## hydroxylated anatase TiO2(001) slab with 4.7 terminally bound OH per nm² of surface, C atom (in C12H21O2Ti; bonded to 3 H and O; one of 2 alike) of the adsorbed product of the step O-H* + Ti(C5Me5)(OMe)3 → O-Ti(C5Me5)(OMe)2* + MeOH, θ = 0.78 nm⁻²
PBEsol ΔSCF on r2SCAN+rVV10 geometries results
remark: not checked against measurements; the real surface's full reconstruction is left out; the product may have lower forms
core-level C 1s binding-energy shift (relative to C bonded to 3 H and O in gaseous Ti(C5Me5)(OMe)3): -0.04 eV

## hydroxyl-covered monoclinic HfO2(-111) with OH densities of 2.3 nm⁻² (terminal) and 2.3 nm⁻² (bridging), C atom (in C12H30N4W; bonded to 3 H and C; 2.4 Å above the adsorbate-free surface's top heavy atom; one of 3 alike) of reacted W(NtBu)2(NMe2)2 (turned into C12H31N4OW (with OH from the slab, on Hf and O)), θ = 0.57 nm⁻²
r2SCAN ΔSCF on r2SCAN+rVV10 geometries results
remark: not checked against measurements; other products may be lower
core-level C 1s binding-energy shift (relative to C bonded to 3 H and C in gaseous W(NtBu)2(NMe2)2): -0.55 eV
initial-state part of the C 1s shift (relative to C bonded to 3 H and C in gaseous W(NtBu)2(NMe2)2): 0.36 eV
final-state (screening) part of the C 1s shift (relative to C bonded to 3 H and C in gaseous W(NtBu)2(NMe2)2): -0.91 eV

## hydroxylated MgO(111), with 13.1 bridging OH per nm², C atom (in C5H7O2, which has no bond to the surface; bonded to H and 2 C) of reacted acetylacetone (enol) (split into C5H7O2 (with no bond to the surface) and H (on O)), coverage 1.09 per nm²
HSE06 ΔSCF on r2SCAN+rVV10 geometries results
remark: not checked against measurements; other products may be lower
C 1s core-level shift (CLS) referenced to the C with H and 2 C as bonded neighbors in an isolated Hacac molecule: -2.75 eV

## clean Rh(111) surface, C atom (in C10H10Co2O4; bonded to O and Co, and to 3 Rh of the surface) of reacted dicobalt hexacarbonyl tert-butylacetylene (split into C10H10Co2O4 (on Rh) and 2 × CO (on Rh)), θ = 1.01 nm⁻²
PBEsol ΔSCF on r2SCAN+rVV10 geometries results
remark: not checked against measurements; other products may be lower
core-level C 1s binding-energy shift (relative to C bonded to O and Co in gaseous CCTBA, a mean over 6 such atoms, after adding the adsorbate-free surface's work function): -2.29 eV

## TaN(100) (cubic, clean, distorted), C atom (bonded to 3 C and Ru) of intact adsorbed Ru(EtCp)2, θ = 0.65 nm⁻²
RPBE ΔSCF on r2SCAN+rVV10 geometries results
remark: not checked against measurements; the thin slab distorts; the surface is metastable, as it has a lower form; a lower magnetic state wasn't used; partly dissociated, with a bond stretched by over 18%; the slab is probably too thin, so it may be 0.4 eV off; a bond of the surface opens
core-level C 1s binding-energy shift (relative to C bonded to 3 C and Ru in gaseous Ru(EtCp)2, after adding the adsorbate-free surface's work function): -1.93 eV

## bare W(110), C atom (bonded to H and 2 C, and to 3 W of the surface; one of 2 alike) of intact adsorbed MgCp2, coverage 0.88 per nm²
PBEsol ΔSCF on r2SCAN+rVV10 geometries results
remark: not checked against measurements; partly dissociated, with a bond stretched by over 18%
core-level C 1s binding-energy shift (relative to C bonded to H, 2 C and Mg in gaseous MgCp2, after adding the adsorbate-free surface's work function): -0.30 eV

## am-Al2O3 with a surface OH concentration of 7.2 per nm², C atom (bonded to 2 H and 2 C; one of 2 alike) of intact adsorbed BuNH2, θ = 0.90 nm⁻²
HSE06 ΔSCF on r2SCAN+rVV10 geometries results
remark: not checked against measurements; one small patch, and a learned potential made the glass; the surface is metastable, as it has a lower form
core-level C 1s binding-energy shift (relative to C bonded to 2 H and 2 C in gaseous BuNH2, a mean over 2 such atoms): -0.11 eV

## low-cristobalite SiO2 (101) facet terminated by single silanols at 4.9/nm², C atom (in C5H5FeO3; bonded to H, 2 C and Fe; one of 3 alike) of the adsorbed product of the step O-Fe(C5H5)* + O3 → O-Fe(C5H5O3)* (earlier: FeCp2 binds at O-H and loses Cp as CpH), θ = 0.61 nm⁻²
HSE06 ΔSCF on r2SCAN+rVV10 geometries results
remark: not checked against measurements; the product may have lower forms; less sure, as electrons probably drifted into a level that the hole pulls down
core-level C 1s binding-energy shift (relative to C bonded to H, 2 C and Fe in gaseous FeCp2): 0.11 eV

## Ir(111), with a quarter layer of O in fcc hollows (2×2), C atom (bonded to 3 H and N; one of 8 alike) of intact adsorbed Zr(NMe2)4, coverage 0.98 per nm²
r2SCAN ΔSCF on r2SCAN+rVV10 geometries results
remark: not checked against measurements
core-level C 1s binding-energy shift (relative to C bonded to 3 H and N in gaseous Zr(NMe2)4, a mean over 8 such atoms, after adding the adsorbate-free surface's work function): -0.81 eV
initial-state part of the C 1s shift (relative to C bonded to 3 H and N in gaseous Zr(NMe2)4, a mean over 8 such atoms, after adding the adsorbate-free surface's work function): 1.29 eV
final-state (screening) part of the C 1s shift (relative to C bonded to 3 H and N in gaseous Zr(NMe2)4, a mean over 8 such atoms, after adding the adsorbate-free surface's work function): -2.10 eV

## bare monoclinic ZrO2(-111), C atom (in C2H6N; bonded to 3 H and N; C-N 1.44 Å; one of 3 alike) of the adsorbed product of the step Hf(NMe2)3* → Hf(NMe2)2* + NMe2* (earlier: Hf(NMe2)4 dissociates at its bond to NMe2), coverage 0.75 per nm²
r2SCAN ΔSCF on r2SCAN+rVV10 geometries results
remark: not checked against measurements; the product may have lower forms
C 1s binding-energy shift relative to gas-phase Hf(NMe2)4 (C bonded to 3 H and N), averaged over 8 atoms of this kind: -0.72 eV
initial-state term of the C 1s BE shift, ref. C bonded to 3 H and N in gaseous Hf(NMe2)4 (average of 8 such atoms): 0.48 eV
C 1s core-level shift, final-state (screening) term, referenced to the average over 8 C bound to 3 H and N in gaseous TDMAH: -1.20 eV

## clean Ru(0001) surface, C atom (bonded to 3 H and Si; one of 6 alike) of intact adsorbed SiMe3(NHSiMe3), θ = 0.99 nm⁻²
PBEsol ΔSCF on r2SCAN+rVV10 geometries results
remark: not checked against measurements; at best metastable, as a reacted form is lower; the hole is probably overscreened in this small cell; a charge-transfer final state, so the main line may lie higher
core-level C 1s binding-energy shift (relative to C bonded to 3 H and Si in gaseous SiMe3(NHSiMe3), after adding the adsorbate-free surface's work function): 0.06 eV

## clean Cu(111) surface, C atom (in C2H6Al; bonded to 3 H and Al; one of 2 alike) of the adsorbed product of the step AlHMe2 → AlMe2* + H*, θ = 1.14 nm⁻²
r2SCAN ΔSCF on r2SCAN+rVV10 geometries results
remark: not checked against measurements; the product may have lower forms
core-level C 1s binding-energy shift (relative to C bonded to 3 H and Al in gaseous AlHMe2, after adding the adsorbate-free surface's work function): -1.80 eV
initial-state part of the C 1s shift (relative to C bonded to 3 H and Al in gaseous AlHMe2, after adding the adsorbate-free surface's work function): 0.42 eV
final-state (screening) part of the C 1s shift (relative to C bonded to 3 H and Al in gaseous AlHMe2, after adding the adsorbate-free surface's work function): -2.22 eV

## hydroxylated β-Ga2O3(010) at a terminal OH coverage of 5.8 nm⁻² and a bridging OH coverage of 5.8 nm⁻², C atom (in C4H10GaO3; bonded to 2 H, O and C) of the adsorbed product of the step O-GaEt2* + O3 → O-GaEt(CH2CH2-OOOH)* (earlier: GaEt3 binds at O-H and loses Et as C2H6), θ = 0.73 nm⁻²
r2SCAN ΔSCF on r2SCAN+rVV10 geometries results
remark: not checked against measurements; the product may have lower forms
ΔE_B(C 1s) relative to C bound to 3 H and C in the free Ga(C2H5)3 molecule: 1.14 eV
initial-state part of the C 1s shift (relative to C bonded to 3 H and C in gaseous GaEt3): 2.23 eV
final-state (screening) component of the C 1s core-level shift relative to C bonded to 3 H and one C neighbour in gaseous triethylgallium: -1.09 eV

## SiO2 on 4H-SiC(11-20), C atom (bonded to 3 Si at 1.77 to 1.78 Å; 2.1 Å from the defect's centre; 6.7 Å into the 4H-SiC from the other interface) at a Si vacancy (charge -3; spin moment 1 μB; 6.8 Å into the 4H-SiC from the interface) in a stack
r2SCAN ΔSCF on HSE06 geometries results
remark: atoms' shifts narrowly missed their lab check; one small model of the interface; the mean of any spin-split line
C 1s CLS vs. the mean BE inside defect-free 4H-SiC: -3.10 eV

## clean Al(111) surface, C atom (bonded to H and 2 C) of intact adsorbed hexafluoroacetylacetone (enol), θ = 0.91 nm⁻²
RPBE ΔSCF on r2SCAN+rVV10 geometries results
remark: not checked against measurements
core-level C 1s binding-energy shift (relative to C bonded to H and 2 C in gaseous Hhfac, after adding the adsorbate-free surface's work function): -3.16 eV

## pristine β-Si3N4(0001), C atom (in C8H21N2Si; bonded to 3 H and C; one of 4 alike) of reacted SiH2(NEt2)2 (split into C8H21N2Si (on N and Si) and H (on Si)), θ = 0.67 nm⁻²
r2SCAN ΔSCF on r2SCAN+rVV10 geometries results
remark: not checked against measurements; the surface is metastable, as it has a lower form; other products may be lower
C 1s binding energy shift vs. C bonded to 3 H and C in gas-phase BDEAS: 0.66 eV
initial-state part of the C 1s shift (relative to C bonded to 3 H and C in gaseous SiH2(NEt2)2): 1.68 eV
final-state (screening) part of the C 1s shift (relative to C bonded to 3 H and C in gaseous SiH2(NEt2)2): -1.02 eV